Relaxed structures from a DFT study of interstitial Li at the Ga core of the 30° Shockley partial in GaP (F-43m)

They can include metastable forms and reference structures, such as a clean host or a free molecule. Learned potentials proposed many of the starting structures, and made any amorphous part.

The defect in the dipole's cell (Ga288LiP288, charge +3), relaxed in r2SCAN:
577
Lattice="20.6184 -18.908 0.9328 19.5518 18.908 -0.8187 0 0 15.4207" pbc="T T T"
P 12.017 9.033 -0.332
Ga 27.619 9.833 -0.273
P 16.531 5.898 -0.173
Ga 25.431 6.688 -0.192
P 18.737 9.037 -0.158
P 25.408 9.039 -0.199
Ga 14.264 9.807 -0.224
Ga 20.964 9.82 -0.152
P 14.292 12.182 -0.193
P 21.068 2.747 -0.057
Ga 16.595 3.54 -0.106
Ga 23.276 3.541 -0.082
P 23.22 5.895 -0.138
Ga 18.761 6.677 -0.141
P 20.967 12.179 -0.123
Ga 16.539 12.966 -0.132
Ga 23.189 12.964 -0.148
P 23.209 15.322 -0.079
P 16.592 15.333 -0.047
Ga 18.843 16.138 -0.026
P 12.47 -0.441 0.141
P 18.972 -0.394 0.073
Ga 14.625 0.397 0.056
Ga 21.184 0.392 0.062
Ga 25.825 -2.746 0.246
Ga 12.492 -2.805 0.276
P 28.148 -6.687 0.398
Ga 10.314 -6.052 0.447
P 30.393 -3.451 0.443
Ga 30.376 -5.907 0.536
P 10.345 -3.74 0.453
P 8.069 -6.736 0.57
Ga 5.863 -2.787 0.683
Ga 32.708 -2.752 0.809
P 5.903 -0.411 0.818
Ga 3.756 0.426 0.921
P 32.963 -0.388 1.095
P 39.631 -0.401 1.055
Ga 37.437 0.415 1.112
P 4.057 2.774 1.149
Ga 6.329 3.538 1.216
P 6.382 5.901 1.319
Ga 33.221 3.654 1.392
Ga 30.978 0.653 1.51
P 33.211 5.984 1.456
Ga 8.636 6.646 1.504
P 9.211 -0.6 1.612
P 10.984 2.695 1.625
P 30.992 2.93 1.59
Ga 28.757 6.733 1.619
P 28.746 9.075 1.636
Ga 10.888 9.828 1.571
Ga 13.212 3.524 1.735
P 13.161 5.888 1.663
P 26.556 5.919 1.731
Ga 15.399 6.672 1.74
P 15.385 9.038 1.717
Ga 24.295 9.82 1.736
P 17.722 2.75 1.845
Ga 26.588 3.57 1.775
P 19.881 5.893 1.795
Ga 22.1 6.679 1.787
P 22.076 9.035 1.773
Ga 17.622 9.819 1.767
P 17.638 12.183 1.798
P 24.292 12.174 1.762
Ga 19.871 12.971 1.815
P 24.4 2.753 1.852
Ga 19.941 3.536 1.856
P 19.918 15.333 1.892
Ga 22.148 16.134 1.876
P 15.651 -0.397 2.036
P 22.338 -0.398 1.993
P 28.99 -0.375 1.986
Ga 11.303 0.372 1.994
Ga 17.86 0.396 1.997
Ga 24.544 0.401 1.969
P 18.015 -16.129 2.104
Ga 20.247 -15.333 2.078
P 20.237 -3.537 2.113
Ga 15.777 -2.754 2.134
Ga 22.457 -2.755 2.121
P 20.299 -12.974 2.156
Ga 15.883 -12.158 2.206
Ga 22.532 -12.192 2.171
P 15.872 -9.81 2.236
P 22.55 -9.829 2.202
Ga 18.095 -9.031 2.198
P 18.069 -6.676 2.186
P 24.777 -6.686 2.227
Ga 20.292 -5.895 2.174
P 13.572 -3.557 2.22
P 26.977 -3.533 2.217
Ga 24.785 -9.054 2.251
Ga 13.612 -5.914 2.259
Ga 27.01 -5.908 2.307
Ga 9.189 -2.887 2.304
Ga 29.199 -2.73 2.326
P 29.274 -9.876 2.399
Ga 11.418 -9.063 2.365
P 11.404 -6.718 2.394
P 31.533 -6.689 2.468
Ga 6.955 -5.956 2.508
P 6.973 -3.606 2.557
Ga 7.212 0.39 2.625
Ga 33.783 -5.927 2.651
P 33.833 -3.552 2.725
Ga 36.1 -2.77 2.813
P 2.728 -0.406 2.853
Ga 0.536 0.411 2.907
P 36.267 -0.399 3.006
Ga 34.099 0.468 3.071
P 7.498 2.708 3.132
P 34.251 2.813 3.305
Ga 32.106 6.736 3.412
Ga 9.779 3.437 3.479
Ga 29.845 3.659 3.548
P 9.772 5.829 3.462
P 29.877 5.986 3.538
P 12.015 9.033 3.52
Ga 12.011 6.65 3.566
Ga 14.255 9.819 3.631
Ga 27.628 9.844 3.575
P 14.35 2.741 3.705
P 27.694 2.792 3.719
P 16.526 5.89 3.684
P 23.223 5.899 3.714
Ga 18.757 6.674 3.715
Ga 25.433 6.697 3.663
P 18.738 9.036 3.697
P 25.413 9.049 3.654
Ga 20.967 9.822 3.703
P 14.276 12.195 3.654
P 20.979 12.184 3.731
Ga 16.522 12.971 3.723
Ga 23.204 12.974 3.705
P 21.071 2.749 3.793
Ga 16.585 3.53 3.752
Ga 23.276 3.544 3.771
P 16.572 15.338 3.802
P 23.256 15.337 3.772
Ga 18.818 16.136 3.827
P 19.005 -0.398 3.916
P 25.656 -0.401 3.929
Ga 14.474 0.391 3.934
Ga 21.206 0.394 3.902
Ga 27.827 0.455 3.888
P 21.334 -16.133 4
Ga 16.933 -15.318 4.049
Ga 23.576 -15.338 4.016
Ga 19.112 -2.754 4.03
P 12.231 -0.416 4.038
P 16.965 -12.963 4.122
P 23.639 -12.979 4.102
Ga 19.194 -12.18 4.092
P 19.201 -9.821 4.123
Ga 21.43 -9.042 4.126
P 21.412 -6.681 4.111
Ga 16.953 -5.9 4.115
Ga 23.64 -5.906 4.14
P 16.901 -3.544 4.057
P 23.591 -3.543 4.071
Ga 12.439 -2.769 4.135
Ga 25.816 -2.76 4.115
Ga 25.882 -12.207 4.17
P 25.91 -9.838 4.191
Ga 14.761 -9.041 4.177
P 14.737 -6.691 4.171
P 12.545 -9.837 4.259
Ga 28.151 -9.067 4.301
P 28.16 -6.682 4.256
Ga 10.259 -5.894 4.31
P 10.22 -3.506 4.322
P 30.423 -3.479 4.28
P 8.06 -6.714 4.422
Ga 30.396 -5.879 4.357
Ga 5.936 -2.788 4.531
Ga 32.695 -2.76 4.647
P 6.183 -0.421 4.627
Ga 3.94 0.399 4.742
P 39.557 -0.402 4.909
P 32.936 -0.388 4.966
Ga 37.364 0.418 4.969
P 4.089 2.761 4.994
Ga 6.348 3.528 5.056
P 6.392 5.895 5.162
Ga 33.21 3.651 5.274
P 33.206 5.983 5.328
Ga 8.641 6.65 5.351
Ga 10.89 9.841 5.419
Ga 30.958 0.653 5.454
P 10.943 2.671 5.505
P 30.981 2.933 5.473
P 13.15 5.871 5.521
Ga 28.749 6.741 5.484
P 28.743 9.08 5.485
Ga 13.193 3.501 5.6
P 19.883 5.892 5.649
P 26.549 5.923 5.586
Ga 15.391 6.665 5.594
Ga 22.102 6.677 5.641
P 15.381 9.034 5.567
P 22.075 9.033 5.627
Ga 17.619 9.817 5.619
Ga 24.294 9.816 5.592
P 17.637 12.182 5.644
P 24.287 12.168 5.622
P 17.727 2.749 5.696
P 24.386 2.753 5.707
Ga 19.945 3.535 5.71
Ga 26.572 3.576 5.65
Ga 19.871 12.972 5.663
P 19.924 15.334 5.731
Ga 22.153 16.139 5.713
P 15.672 -0.403 5.833
P 22.307 -0.403 5.85
Ga 17.875 0.394 5.818
Ga 24.502 0.399 5.831
Ga 20.233 -15.332 5.935
P 28.966 -0.388 5.854
P 17.998 -16.13 5.964
P 20.291 -12.974 6.013
Ga 22.525 -12.188 6.028
P 18.064 -6.678 6.046
Ga 20.286 -5.899 6.032
P 13.575 -3.562 6.041
P 20.229 -3.541 5.973
Ga 15.779 -2.759 5.973
Ga 22.446 -2.759 5.978
Ga 11.177 0.363 6.043
Ga 15.878 -12.16 6.069
P 15.869 -9.811 6.099
P 22.547 -9.827 6.057
Ga 24.782 -9.053 6.107
Ga 18.092 -9.033 6.057
P 24.776 -6.687 6.083
Ga 13.616 -5.918 6.099
P 26.979 -3.534 6.076
Ga 29.217 -2.752 6.146
P 29.277 -9.874 6.25
Ga 11.417 -9.067 6.186
P 11.406 -6.723 6.184
Ga 27.009 -5.907 6.157
P 31.529 -6.68 6.311
Ga 6.95 -5.967 6.374
Ga 9.157 -2.885 6.372
Ga 33.775 -5.912 6.504
P 6.949 -3.622 6.45
P 33.817 -3.535 6.584
P 2.753 -0.397 6.637
Ga 36.087 -2.764 6.667
Ga 0.552 0.411 6.703
Ga 7.083 0.409 6.678
P 36.232 -0.395 6.879
Ga 34.043 0.455 6.999
P 7.462 2.737 7.008
P 9.156 -0.594 7.058
P 34.237 2.806 7.179
Ga 9.756 3.458 7.347
P 9.765 5.842 7.318
Ga 32.088 6.756 7.278
Ga 29.844 3.657 7.442
P 29.865 5.99 7.395
Ga 12.008 6.654 7.419
P 12.016 9.036 7.368
Ga 27.618 9.834 7.429
P 16.533 5.897 7.536
Ga 25.429 6.689 7.525
P 25.407 9.04 7.511
Ga 14.258 9.819 7.481
P 14.284 12.194 7.497
P 14.373 2.741 7.558
P 27.685 2.789 7.569
Ga 16.596 3.54 7.604
Ga 23.272 3.54 7.634
P 23.218 5.894 7.571
Ga 18.762 6.677 7.569
P 18.738 9.037 7.55
Ga 20.965 9.819 7.558
P 20.967 12.179 7.585
Ga 16.531 12.972 7.571
Ga 23.189 12.964 7.56
P 16.595 15.337 7.639
P 23.21 15.322 7.628
Ga 27.786 0.445 7.731
P 21.065 2.746 7.652
Ga 18.84 16.14 7.672
P 21.34 -16.134 7.843
P 18.969 -0.396 7.779
P 25.617 -0.4 7.767
Ga 14.628 0.397 7.766
Ga 21.18 0.39 7.765
Ga 16.916 -15.323 7.911
Ga 23.583 -15.342 7.857
P 23.642 -12.982 7.948
Ga 19.19 -12.183 7.95
P 16.884 -3.538 7.915
P 23.582 -3.547 7.924
Ga 19.098 -2.752 7.887
P 12.472 -0.441 7.851
P 16.962 -12.968 7.981
Ga 25.888 -12.216 8.017
P 19.2 -9.825 7.979
P 25.912 -9.844 8.043
Ga 14.75 -9.033 8.035
Ga 21.428 -9.045 7.982
P 14.723 -6.68 8.029
P 21.409 -6.686 7.966
Ga 16.942 -5.895 7.972
Ga 23.635 -5.908 7.993
Ga 12.493 -2.805 7.986
Ga 25.801 -2.755 7.96
P 12.525 -9.806 8.117
P 28.16 -6.683 8.108
P 30.428 -3.47 8.129
Ga 28.152 -9.068 8.15
Ga 10.315 -6.053 8.156
Ga 30.395 -5.866 8.197
P 10.345 -3.74 8.163
P 8.069 -6.736 8.275
Ga 5.863 -2.788 8.391
Ga 32.696 -2.694 8.505
P 5.903 -0.411 8.524
Ga 3.757 0.426 8.625
P 39.625 -0.399 8.743
Ga 37.426 0.413 8.792
P 32.846 -0.34 8.885
P 4.059 2.773 8.857
Ga 6.33 3.538 8.925
P 6.383 5.901 9.028
Ga 33.161 3.637 9.138
P 33.201 5.975 9.178
Ga 8.637 6.648 9.212
P 9.211 -0.6 9.322
P 10.985 2.695 9.335
P 30.951 2.905 9.328
Ga 28.744 6.758 9.335
P 28.74 9.094 9.343
Ga 10.89 9.833 9.268
Ga 13.213 3.524 9.445
P 13.162 5.888 9.37
P 26.552 5.918 9.445
Ga 15.4 6.672 9.448
P 15.386 9.038 9.419
Ga 24.296 9.821 9.448
Ga 26.589 3.564 9.517
P 19.882 5.893 9.506
Ga 22.102 6.678 9.499
P 22.077 9.035 9.483
Ga 17.623 9.82 9.474
P 17.638 12.184 9.499
P 24.292 12.175 9.472
Ga 19.871 12.972 9.522
P 28.876 -0.38 9.644
P 17.723 2.75 9.556
P 24.394 2.754 9.567
Ga 19.943 3.535 9.569
P 19.917 15.334 9.594
Ga 22.147 16.134 9.583
P 15.654 -0.396 9.747
P 22.309 -0.402 9.704
Ga 11.304 0.372 9.704
Ga 17.864 0.395 9.709
Ga 24.505 0.399 9.686
P 18.011 -16.132 9.811
Ga 20.241 -15.335 9.784
P 20.227 -3.541 9.823
Ga 15.778 -2.753 9.845
Ga 22.444 -2.758 9.831
P 20.296 -12.977 9.866
Ga 15.869 -12.163 9.922
Ga 22.53 -12.196 9.88
P 15.868 -9.813 9.949
P 22.546 -9.834 9.912
Ga 18.09 -9.034 9.909
P 18.065 -6.679 9.897
P 24.767 -6.694 9.935
Ga 20.287 -5.899 9.885
P 13.573 -3.555 9.931
P 26.952 -3.546 9.926
Ga 29.158 -2.707 9.93
Ga 30.932 0.645 9.933
Ga 24.78 -9.06 9.957
Ga 13.613 -5.912 9.97
Ga 26.995 -5.912 9.999
Ga 9.189 -2.887 10.014
P 29.276 -9.875 10.104
Ga 11.417 -9.058 10.078
P 11.404 -6.714 10.105
P 31.54 -6.685 10.145
Ga 6.956 -5.957 10.216
Ga 33.788 -5.92 10.346
P 6.972 -3.606 10.266
Ga 7.209 0.389 10.335
P 33.861 -3.547 10.394
Ga 36.127 -2.765 10.504
P 2.729 -0.405 10.555
Ga 0.537 0.411 10.601
P 36.335 -0.406 10.705
Ga 34.159 0.404 10.768
P 7.497 2.708 10.842
P 34.255 2.779 11.009
Ga 32.096 6.746 11.126
Ga 9.778 3.436 11.189
P 9.772 5.828 11.171
P 12.018 9.032 11.22
Ga 29.877 3.721 11.265
P 29.859 6.036 11.251
Ga 12.012 6.645 11.273
Ga 14.263 9.809 11.336
Ga 27.626 9.85 11.288
P 14.288 12.183 11.345
P 14.35 2.742 11.415
P 27.726 2.774 11.425
P 16.527 5.891 11.393
P 23.225 5.899 11.427
Ga 18.758 6.675 11.426
Ga 25.435 6.698 11.377
P 18.739 9.037 11.406
P 25.413 9.05 11.366
Ga 20.967 9.823 11.414
P 20.978 12.186 11.44
Ga 16.534 12.966 11.43
Ga 23.204 12.975 11.416
P 21.072 2.749 11.508
Ga 16.586 3.53 11.463
Ga 23.278 3.543 11.488
P 16.584 15.331 11.502
P 23.253 15.339 11.482
Ga 18.829 16.135 11.535
P 19.005 -0.397 11.633
P 25.606 -0.399 11.642
Ga 14.476 0.392 11.645
Ga 21.206 0.394 11.624
Ga 27.788 0.401 11.582
P 21.334 -16.133 11.705
Ga 23.576 -15.339 11.723
Ga 19.112 -2.754 11.744
P 12.232 -0.415 11.749
Ga 16.916 -15.324 11.754
P 16.967 -12.967 11.831
P 23.64 -12.979 11.811
Ga 19.192 -12.182 11.801
P 19.2 -9.824 11.833
Ga 21.428 -9.044 11.836
P 21.408 -6.684 11.821
Ga 16.954 -5.898 11.826
Ga 23.636 -5.909 11.849
P 16.901 -3.542 11.769
P 23.579 -3.548 11.781
Ga 12.44 -2.767 11.846
Ga 25.795 -2.75 11.815
Ga 25.883 -12.207 11.878
P 25.91 -9.838 11.899
Ga 14.761 -9.036 11.888
P 14.739 -6.686 11.882
P 30.447 -3.439 11.943
P 12.547 -9.828 11.971
Ga 28.152 -9.069 12.003
P 28.148 -6.682 11.956
Ga 10.259 -5.891 12.021
Ga 30.376 -5.887 12.001
P 10.22 -3.503 12.033
P 8.059 -6.709 12.134
Ga 5.934 -2.789 12.242
Ga 32.8 -2.667 12.286
P 6.179 -0.422 12.337
Ga 31.011 0.647 12.43
Ga 3.933 0.398 12.451
P 39.591 -0.405 12.618
P 33.078 -0.373 12.72
Ga 37.41 0.418 12.664
P 4.087 2.76 12.704
Ga 6.346 3.525 12.767
P 6.39 5.894 12.873
Ga 33.196 3.64 12.958
P 33.215 5.977 13.029
P 31.001 2.887 13.132
Ga 8.64 6.642 13.061
Ga 10.89 9.785 13.13
P 10.942 2.671 13.215
P 13.15 5.871 13.231
Ga 28.746 6.758 13.196
P 28.741 9.094 13.204
Ga 13.192 3.5 13.31
Ga 26.595 3.564 13.334
P 26.553 5.918 13.298
Ga 15.392 6.662 13.305
P 15.383 9.031 13.277
P 22.075 9.034 13.338
Ga 17.622 9.815 13.33
Ga 24.294 9.817 13.303
P 24.286 12.17 13.333
P 17.727 2.75 13.408
P 24.4 2.755 13.423
Ga 19.945 3.536 13.422
P 19.883 5.893 13.36
Ga 22.102 6.678 13.352
P 17.639 12.18 13.357
Ga 19.873 12.972 13.376
P 19.922 15.335 13.447
Ga 22.153 16.14 13.426
P 15.673 -0.401 13.545
P 29.084 -0.317 13.484
Ga 17.875 0.396 13.533
Ga 20.237 -15.33 13.641
P 22.315 -0.4 13.577
Ga 24.513 0.401 13.556
P 18.007 -16.128 13.664
P 20.296 -12.972 13.721
Ga 22.528 -12.186 13.737
Ga 20.289 -5.897 13.744
P 20.232 -3.539 13.686
Ga 15.78 -2.758 13.684
Ga 22.45 -2.756 13.691
Ga 15.88 -12.159 13.773
P 15.873 -9.809 13.808
P 22.55 -9.824 13.767
Ga 24.786 -9.05 13.816
Ga 18.094 -9.031 13.767
P 18.067 -6.676 13.757
P 24.781 -6.682 13.791
Ga 13.617 -5.915 13.809
P 13.576 -3.56 13.752
P 26.98 -3.524 13.77
Ga 29.181 -2.653 13.787
Ga 11.175 0.363 13.754
Ga 11.418 -9.061 13.897
P 11.406 -6.718 13.896
Ga 27.013 -5.895 13.86
P 29.269 -9.878 13.96
P 31.525 -6.71 14.02
Li 31.543 -4.304 13.969
Ga 6.949 -5.967 14.088
Ga 9.156 -2.884 14.083
Ga 33.829 -5.963 14.214
P 6.948 -3.621 14.162
P 33.859 -3.55 14.281
Ga 36.153 -2.757 14.381
P 2.756 -0.397 14.354
Ga 0.555 0.412 14.424
Ga 7.079 0.407 14.389
P 36.322 -0.399 14.596
Ga 34.156 0.454 14.643
P 7.459 2.736 14.719
P 9.154 -0.594 14.769
P 34.263 2.804 14.862
P 9.763 5.84 15.03
Ga 32.098 6.758 14.968
Ga 9.755 3.455 15.058
Ga 29.878 3.645 15.057
P 29.879 5.982 15.095
Ga 12.008 6.647 15.132
P 14.372 2.742 15.268
P 27.717 2.793 15.273
Ga 27.883 0.45 15.374
P 25.692 -0.39 15.482
P 21.339 -16.133 15.554
Ga 16.934 -15.319 15.613
Ga 23.583 -15.342 15.569
P 16.886 -3.536 15.626
P 23.601 -3.538 15.635
Ga 19.101 -2.75 15.599
P 16.972 -12.964 15.686
P 23.642 -12.981 15.659
Ga 19.197 -12.179 15.658
Ga 25.887 -12.217 15.729
P 19.206 -9.821 15.689
Ga 14.753 -9.031 15.742
Ga 21.434 -9.04 15.692
P 14.725 -6.679 15.739
P 21.418 -6.679 15.676
Ga 16.944 -5.893 15.682
Ga 23.646 -5.901 15.704
P 12.529 -9.804 15.824
P 25.91 -9.844 15.754
Ga 28.15 -9.075 15.868
